First-principles data

formula & symmetry & functional & result \\
\hline
ZnHfS2O & Cc & HSE06 & hole mass (harmonic mean over directions) 0.555 m_e; shear modulus (Hill average) 50.99 GPa; Young's modulus (Hill average) 133.3 GPa; highest zone-centre vibration of the computed cell 678.2 cm⁻¹; Poisson's ratio (Hill average) 0.307; longitudinal speed of sound in a polycrystal 5.457 km/s \\
K2NaLiZn2Se4 & C222, no. 21 & PBEsol & formation energy -0.96 eV/atom \\